DFT results

1. NbMoSe2S2 [P3m1]: DFT (LDA) density of states within about 0.2 eV of the Fermi energy 0.475 states/eV per atom
2. cubic Sr2HfSnO6 [Fm-3m]: DFT-PBE cell volume per atom 14.0 Å3/atom